- Si2N2O/Si(001) interface, N atom (bonded to 3 Si at 1.69 to 1.78 Å; 4.3 Å from the defect's centre; 1.7 Å into the amorphous Si2N2O from the interface) at an N vacancy (charge +1; 0.7 Å into the amorphous Si2N2O from the interface) in a stack: PBEsol ΔSCF on HSE06 geometries (remark: atoms' shifts narrowly missed their lab check; one small model of the interface; atoms move off their sites) N 1s final-state shift, referenced to the mean peak position in the interior of the pristine amorphous Si2N2O -0.20 eV
- Pt (Fm-3m), Br interstitial, in equilibrium with Br2 at 1 bar, compound phases excluded: PBEsol on rescaled r2SCAN geometries (remark: not checked against measurements; run without spin, though r2SCAN would give the crystal moments; the small cell strains the interstitial, raising its energy) log₁₀ ceq (dissolved Br atoms per host atom, T = 100 °C) -98.4, log₁₀ ceq (dissolved Br atoms per host atom, T = 400 °C) -56.8, log₁₀ ceq (dissolved Br atoms per host atom, T = 800 °C) -37.4
- decomposition of adsorbed CH3C into adsorbed CH3 and adsorbed C on Al/Cu-terminated θ-CuAl2(101): RPBE//rev-vdW-DF2 activation energy from the adsorbed reactant 1.74 eV
- a single Pd adatom at a close-packed step of Al(100): RPBE energy at the lower step edge relative to the terrace -0.209 eV
- MgZn7Se8 (F-43m), Cr on Mg's site, an ordered alloy: r2SCAN nearest-neighbour Cr–Se distance, charge state +2 2.38 Å, displacement of Cr from the lattice site in charge state +2 0.03 Å, nearest-neighbour Cr–Se distance, charge state +1 2.45 Å, displacement of Cr from the lattice site in charge state +1 0.07 Å, nearest-neighbour Cr–Se distance, charge state 0 2.49 Å, displacement of Cr from the lattice site in charge state 0 0.01 Å
- alpha-Al2O3, Nb on the Al site, charge +1, spin 1/2, about C1 symmetry, nucleus: Al with 6 O at 1.82 to 2.01 Å, 2.87 Å from the atom with the most spin: r2SCAN on HSE06 geometries ²⁷Al quadrupolar coupling constant -2.48 MHz, ∫(ρ↑ − ρ↓) dV over the atom's Voronoi cell 0.004 electrons
- fluorinated m-ZrO2(001) [7.5 bridging F nm⁻², 5.6 O nm⁻² → 2 F each], surface area of 1.07 nm² per cell: r2SCAN+rVV10 mean net Bader charge on added F coordinated to 3 Zr and lying more than 0.6 Å below at least one of them -0.79 e, average bond distance r(F–Zr) for added F located more than 0.6 Å below the topmost of its 3 bonded Zr 2.286 Å
- Si0.5Ge0.5(100), with OH on each dimer's Si and H on its Ge, on alternate sides of the row, Cl atom (in Cl3Si; bonded to Si; one of 3 alike) of reacted SiHCl3 (split into Cl3HOSi (with OH from the slab, with no bond to the surface) and H (on Si)), coverage 0.82 per nm²: r2SCAN ΔSCF on r2SCAN+rVV10 geometries (remark: not checked against measurements; one random arrangement of the alloy; other products may be lower) Cl 2p3/2 XPS chemical shift referenced to the Cl atom bonded to Si in the free SiHCl3 molecule -1.68 eV, initial-state component of the Cl 2p3/2 binding energy shift with respect to Cl bound to Si in gaseous SiHCl3 -0.43 eV, final-state relaxation contribution to the Cl 2p3/2 chemical shift from chlorine bonded to silicon in the free SiHCl3 molecule -1.25 eV
- non-crystalline In–Ga–Zn oxide with [In]:[Ga]:[Zn] = 2:3:1, Zn atom (with a share of the trapped electrons; neighbours O at 1.89, 1.95 and 2.11 Å; nearest metal Ga at 2.45 Å; 1.95 Å from the defect) at an O vacancy (charge 0; the missing O was bonded to 1 In, 1 Ga and 2 Zn; nearest metals Ga at 1.3 Å, Zn at 1.8 Å, Zn at 1.9 Å, In at 2.4 Å and In at 3.3 Å): LAK ΔSCF on r2SCAN geometries (remark: not checked against measurements; a learned potential made the glass) XPS chemical shift ΔEb of the Zn 2p level relative to its mean in the defect-free film -0.06 eV
- a bilayer of GaSe-type GaInS2 (S-In-Ga-S from the bottom) on GaSe sliding from AbbA BaaB to AbbA CbbC stacking, sites lettered from the bottom, anions in capitals, strained to a common lattice: r2SCAN+rVV10 (remark: not checked against measurements; the shear stress is rough) peak interlayer shear stress (out of AbbA BaaB stacking) 299 MPa
- α-cristobalite SiO2(101) with a single-silanol density of 4.9 nm⁻², band of the Si-O stretch of O bonded to Hf and Si (mixed with the Hf-O stretch of O bonded to Hf and Si; one mode per cell) at the reacting site before the step Hf-O-H* + Hf(NMe2)4 → Hf-O-Hf(NMe2)3* + HNMe2 (earlier: HfCl4 binds at O-H and loses Cl as HCl, then H2O replaces the grafted group's Cl with OH, releasing HCl (three times)), in-plane cell area of 1.6 nm²: PBEsol (remark: not checked against measurements) per-cell infrared absorption intensity for light polarized normal to the surface 170 km/mol
- non-crystalline In–Ga–Zn oxide with [In]:[Ga]:[Zn] = 3:1:1, Zn atom (bonded to 4 O; 2.89 Å from the defect) at an O vacancy holding one H (charge +1; as H on metal; the missing O was bonded to 3 In and 1 Zn; nearest metals In at 2.1 Å, In at 2.2 Å, Zn at 2.6 Å, In at 2.7 Å and Zn at 2.9 Å): r2SCAN (remark: such values missed their lab check; a learned potential made the glass; the sign means little, as η is near 1) electric quadrupole interaction constant C_Q(⁶⁷Zn) 20.4 MHz, asymmetry ηQ of the quadrupole coupling tensor 0.94
- the third intermediate in the aqueous cleavage of the Si-O bond of Si(OH)2F-OSi(OH)3 (a cluster model of SiO2) by acid hydrolysis with H3O⁺, 4 further explicit waters, etchant at 1 mol/L, associative path; at this point: adduct: B3LYP-D4/C-PCM Si–O distance to the leaving group 1.936 Å
- Ni2Si (Pnma), Ag on the Ni site, lowest-energy inequivalent site, rich limits bounded by the elemental phases or spontaneous vacancy formation, competing compounds not considered: optB86b-vdW on r2SCAN geometries (remark: not checked against measurements) dissolution energy of Ag from bulk Ag (Ni-rich) 1.89 eV, dissolution energy of Ag from bulk Ag (Si-rich) 1.09 eV
- ZnGaInO4 (P2/m), Ga vacancy complexed with antisite Zn on the Ga sublattice, ordered-cation model, N↑ − N↓ equivalent to 2 μB at q = 0 and 1 μB at q = -1: HISS (remark: the carrier changes its orbital on the way; one vibration describes it poorly; such barriers missed their lab check, and real ones can be far lower) electron capture barrier Eb (classical, CCD, initial charge state q = 0) 0.00 eV, Marcus-theory energy barrier to electron capture, initial charge 0 0.00 eV, nonradiative hole capture barrier in the Marcus approximation, charge state -1 before capture 0.01 eV
- reconstructed bare monoclinic HfO2(001) with 5.7 nm⁻² of O sites then each taken by 2 F, recoil ejection of F from the surface, outward normal impulse on an outermost fluorine atom bound to 1 surface hafnium atom, 1.06 nm² simulation cell at 0 K: r2SCAN pre-kick F-Hf surface-attachment bond length 1.89 Å, Bader partial charge on the recoil fluorine atom before it is kicked -0.67 e, pre-recoil average Bader net charge of the hafnium atoms bonded to it 2.74 e
- reaction Ni(CH2CHCH2)Cp(g) + SiCl4(g) + 3 H2(g) → NiSi(s) + CpH(g) + CH3CHCH2(g) + 4 HCl(g): rev-vdW-DF2 (remark: this method missed its lab check, putting depositions too far uphill) reaction energy from total electronic energies 0.97 eV, Gibbs free energy of reaction at 200 °C and 1 bar partial pressure of each gas 0.14 eV, Gibbs free energy of reaction at 300 °C and 1 bar partial pressure of each gas -0.06 eV, Gibbs free energy of reaction at 400 °C and 1 bar partial pressure of each gas -0.26 eV
- GaN, Ca on the Ga site complexed with B on the Ga site, charge 0, Cs symmetry, local vibrational mode: the highest of 9, mainly a stretch of N-B: HSE06 at r2SCAN's lattice harmonic wavenumber 1146 cm^-1
- amorphous In2O3 containing an Cl_i defect, electron chemical potential at the CBM, ½Cl2 as the reservoir: HISS (remark: a learned potential made the glass; not checked against measurements) std. dev. of formation energy over sites, q = -1 0.38 eV
- amorphous oxide of In and Zn in the atomic ratio 1:5, O atom (bonded to 2 In and 2 Zn; 3.21 Å from the defect) at an O vacancy (charge +2; the missing O was bonded to 2 In and 2 Zn; nearest metals In at 2.2 Å, Zn at 2.2 Å, In at 2.4 Å, Zn at 2.5 Å and Zn at 3.2 Å): LAK on r2SCAN geometries (remark: such values missed their lab check; a learned potential made the glass; the structure isn't a minimum in HSE06) ¹⁷O quadrupole coupling C_Q (eQV_zz/h) 4.41 MHz
- homogeneous gas-phase protolytic reaction between BBrF2 and HF producing BF3 and HBr: ωB97M-V//ωB97X-D3(BJ) enthalpy change of the reaction at 298 K -78.9 kJ/mol, ΔrG(100 °C, 1 bar) -76.0 kJ/mol, ΔrG(200 °C, 1 bar) -75.0 kJ/mol, ΔrG(300 °C, 1 bar) -74.0 kJ/mol, ΔrG(400 °C, 1 bar) -72.9 kJ/mol
- 1L MoS2, fluorine-for-sulfur substitution, 1.4 atoms/nm², reaction S(surface) + 1/2 F2(g) → F(surface) + 1/2 S2(g), surface area of 1.40 nm² per cell: r2SCAN+rVV10 (remark: not checked against measurements) coverage-averaged reaction energy, 0 → this coverage -0.01 eV
- Si, Mn interstitial complexed with substitutional Au, charge +1, spin 3/2, about C3v symmetry, nucleus: Si with 4 Si at 2.35 to 2.37 Å, 6.08 Å from the atom with the most spin, mean of 6 alike: PBEsol on HSE06 geometries (remark: may be spin-contaminated; sensitive to the k-mesh) ∫(ρ↑ − ρ↓) dV over the atom's Voronoi cell -0.017 electrons
- reaction 2 Ni(acac)2(g) + 7/2 [Al(N(CH3)2)3]2(g) + 13/2 H2(g) → Ni2Al3(s) + 4 Al(N(CH3)2)2(acac)(g) + 13 HN(CH3)2(g), acac: acetylacetonate: r2SCAN+rVV10//rev-vdW-DF2 (remark: this method missed its lab check, putting depositions too far uphill) reaction energy from total electronic energies -1.60 eV, Gibbs free energy of reaction at 200 °C and 1 bar partial pressure of each gas -6.41 eV, Gibbs free energy of reaction at 300 °C and 1 bar partial pressure of each gas -7.58 eV, Gibbs free energy of reaction at 400 °C and 1 bar partial pressure of each gas -8.71 eV
- CH2OH adsorbed on Ru(10-15) precovered with 1.8 (EtCp) per nm², 1.69 nm² cell: r2SCAN+rVV10//rev-vdW-DF2 (remark: the same calculation in rev-vdW-DF2 missed its lab check on clean surfaces; the clean surface's cell may differ in width) ΔΔE_ads vs. clean surface (positive = weaker binding) 0.36 eV
- Sb2Te3, primary knock-on tellurium atom, tetradymite, 3 × Sb coordination, 140-atom box at 0 K, r2SCAN+rVV10 equilibrium lattice, recoil about 3° off [000-1] and 121° off a bond, impact parameter 2.2 Å to the Sb atom 4.8 Å downstream, one 10.9 eV trajectory: PBEsol on r2SCAN geometries (remark: not checked against measurements) maximum potential energy along the trajectory relative to the perfect crystal 7.86 eV
- N2H4* dissociation to 2 NH2* on the Mo(321) surface covered with 12.6 NH per nm², in-plane cell area 1.11 nm²: rev-vdW-DF2 (remark: this method missed its lab check on clean surfaces' barriers; the barrier may be too high, as the path starts above the reactants' lowest state; any barrier to entering the layer is left out) apparent activation energy relative to the gas-phase reactant -0.59 eV
- a 5-layer stack of MoSe2 in AbA BcB CaC AbA CaC stacking, sites lettered from the bottom, anions in capitals: optB86b-vdW (remark: not checked against measurements) VB edge position relative to E_vac on the upper side -5.178 eV, E_CBM − E_vac (top side) -4.271 eV
- amorphous oxide of In and Ga in the atomic ratio 1:2, Ga atom (with a share of the trapped electrons; neighbours O at 1.85, 1.86 and 2.00 Å; nearest metal In at 2.79 Å; 1.47 Å from the defect) at an O vacancy (charge 0; the missing O was bonded to 2 In and 1 Ga; nearest metals Ga at 1.5 Å, In at 1.8 Å, In at 2.3 Å, Ga at 3.4 Å and Ga at 3.4 Å): LAK ΔSCF on r2SCAN geometries (remark: not checked against measurements; a learned potential made the glass) XPS chemical shift ΔEb of the Ga 2p level relative to its mean in the defect-free film -0.47 eV
- sinoite (Si2N2O), Sb on the Si site, spin magnetic moments of 1 and 0 μB in charge states 0 and -1, respectively: HSE06 + one-dimensional multiphonon theory (remark: from an extrapolated curve; other routes probably dominate; such values missed their lab check badly, and real capture can be far faster) direct multiphonon hole capture cross-section at 300 K, charge state -1 5.3e-20 cm², direct multiphonon hole capture cross-section at 150 K, charge state -1 2e-20 cm², direct multiphonon hole capture cross-section at 450 K, charge state -1 2.1e-19 cm², direct multiphonon hole capture coefficient at 300 K for the defect in charge state -1 4.1e-13 cm³/s, activation energy of the hole capture cross section near 300 K for charge state -1 0.07 eV
- Co_i in amorphous Hf2Si2O5N2, charge 0 e, most stable site in each amorphous cell, cell-averaged: HSE06 on r2SCAN geometries (remark: not checked against measurements; a learned potential made the glass) solution energy relative to a free cobalt atom -1.66 eV
- GeTe (R3m), polar rhombohedral structure, uniaxial tension along [10-11], other stresses relaxed: RPBE true tensile stress at 1% strain 0.19 GPa, true tensile stress at 2.5% strain 0.44 GPa, true tensile stress at 5% strain 0.67 GPa, true tensile stress at 7.5% strain 0.83 GPa, true tensile stress at 8.8% strain 0.86 GPa, true tensile stress at 10% strain 0.84 GPa